Simulation summary

- OH⁻ attack on the H-rich nitride or polysilazane model cluster SiH3-NHSiH3 in water with rupture of the Si–N bond, 1 M etchant, 3 more waters treated explicitly, associative channel: ωB97M-V/SMD//B3LYP-D4 (remark: this method missed its lab check; ωB97M-V's Si-N barriers are far below those from measured etch rates) Δ‡G at 25 °C (greatest increase from the reactants or any preceding local minimum) 42.8 kJ/mol, log10 of the Eyring rate constant per bond (s⁻¹) at 25 °C and 1 M etchant 5.3, log_10 of the second-order transition-state theory rate constant per bond in M⁻¹ s⁻¹ (25 °C, dilute limit) 5.3
- gas-phase dissociation Bi(OtBu)3 → Bi(OtBu)2 + OtBu: B2GP-PLYP-D3(BJ)//ωB97X-D3(BJ) (remark: not checked against measurements) bond dissociation energy (BDE) at 0 K 2.94 eV
- reaction Ru(CH2CHCH2)2(cod)(g) → Ru(s) + 17/2 C(s) + 11/2 CH4(g), cod: 1,5-cyclooctadiene: r2SCAN+rVV10//rev-vdW-DF2 (remark: this method missed its lab check, putting depositions too far uphill) ΔE_el for the reaction -6.38 eV, reaction free energy at 200 °C with each gas at 1 bar -9.77 eV, reaction free energy at 300 °C with each gas at 1 bar -10.40 eV, reaction free energy at 400 °C with each gas at 1 bar -11.01 eV
- amorphous MoO3 with 4.1 OH/nm² (model of the native oxide on Mo), tricarbonyl(2,3-dimethylbutadiene)ruthenium adsorbed, A = 1.46 nm², P = 10 Pa: transition-state theory on optB88-vdW//r2SCAN+rVV10 (remark: not checked against measurements; an electron probably moves on adsorption; one patch of a glass that a learned potential made) log10 of the equilibrium fractional coverage of the molecular (non-dissociated) precursor state at 250 °C, ignoring its reactions -4.5